compound  space group  method  result
Au2 F8 Sb1  C2/m, monoclinic  r²SCAN+rVV10  Sb–F nearest-neighbor distance 1.87 Å; Au–F nearest-neighbor distance 1.91 Å
Cd1 Mg2 S2 Se1  Cmc21, orthorhombic  DFT-r2SCAN  constant-volume temperature coefficient of the bandgap at 300 K -0.86 meV/K; fixed-lattice el-ph contribution to ΔE_g(ZPR) -155 meV; phonon-induced band gap shift at 300 K (fixed lattice, including zero-point motion) -333 meV